Q: What does SevenNet-l3i5 (machine-learned potential) give for AgTl4AlSe8 in P-42m (on the lattice of AgIn4AlSe8) (remark: without LO-TO splitting)?
A: The maximum zone-center phonon frequency (no LO-TO splitting) is 337 cm^-1.

Q: What does GGA-PBEsol give for Ba2Cu3AgO4 in C2/m, monoclinic (at 3 GPa) (remark: without LO-TO splitting)?
A: The maximum zone-center phonon frequency (no LO-TO splitting) is 638 cm^-1.

Task: estimate the GGA-PBEsol result for La3YSb4 in Cmmm, orthorhombic (remark: without LO-TO splitting).
Answer: maximum zone-center phonon frequency (no LO-TO splitting) 154 cm^-1

Q: What does r2SCAN meta-GGA give for Co2Al3 in I4/mmm, tetragonal (remark: without LO-TO splitting)?
A: The maximum zone-center phonon frequency (no LO-TO splitting) is 424 cm^-1.

Task: estimate the GGA-PBEsol result for Sn4SeTe3 in R-3m (remark: without LO-TO splitting).
Answer: maximum zone-center phonon frequency (no LO-TO splitting) 141 cm^-1

Task: estimate the PET-OMAD-S (machine-learned potential) result for MgSnTe2 in R-3m, rhombohedral (at 1 GPa) (remark: without LO-TO splitting).
Answer: maximum zone-center phonon frequency (no LO-TO splitting) 248 cm^-1

Task: estimate the HSE06 hybrid DFT result for Cd2HgMgSe4 in Pmm2, orthorhombic (on the lattice of Cd2HgMgS4) (remark: without LO-TO splitting).
Answer: maximum zone-center phonon frequency (no LO-TO splitting) 353 cm^-1

Task: estimate the GGA-PBEsol result for LiRuF6 in P312 (+3% biaxial strain in the (11-20) plane) (remark: without LO-TO splitting).
Answer: maximum zone-center phonon frequency (no LO-TO splitting) 636 cm^-1

Task: estimate the HSE06 hybrid DFT result for MgHf3N4 in Pm-3m (remark: without LO-TO splitting).
Answer: maximum zone-center phonon frequency (no LO-TO splitting) 555 cm^-1

Q: What does r2SCAN meta-GGA give for MgPb3Sn2Se6 in P3m1 (+3.6% shear strain between [11-20] and [1-100]) (remark: without LO-TO splitting)?
A: The maximum zone-center phonon frequency (no LO-TO splitting) is 242 cm^-1.

Task: estimate the GGA-PBEsol result for Pb2SnGeAs4 in I-4, tetragonal (remark: doubtful: it relaxed to a cell whose proportions differ from the given one's by over 8%; without LO-TO splitting).
Answer: maximum zone-center phonon frequency (no LO-TO splitting) 253 cm^-1

Task: estimate the r2SCAN meta-GGA result for L12 NbRu3 (+2% uniaxial strain along [001]) (remark: without LO-TO splitting).
Answer: maximum zone-center phonon frequency (no LO-TO splitting) 201 cm^-1

Q: What does r2SCAN meta-GGA give for In2Ga4PAs5 in Pmm2, orthorhombic (remark: without LO-TO splitting)?
A: The maximum zone-center phonon frequency (no LO-TO splitting) is 359 cm^-1.

Task: estimate the GGA-PBEsol result for hcp ruthenium in P63/mmc, hexagonal (remark: without LO-TO splitting).
Answer: maximum zone-center phonon frequency (no LO-TO splitting) 267 cm^-1

Q: What does HSE06 hybrid DFT give for TiIrRhIn in I-4m2 (-1% biaxial strain in the (001) plane) (remark: without LO-TO splitting)?
A: The maximum zone-center phonon frequency (no LO-TO splitting) is 256 cm^-1.

Task: estimate the HSE06 hybrid DFT result for Mn3Rh in Pm-3m, cubic (+0.75% biaxial strain in the (001) plane) (remark: doubtful: the cell isn't fully relaxed; without LO-TO splitting).
Answer: maximum zone-center phonon frequency (no LO-TO splitting) 361 cm^-1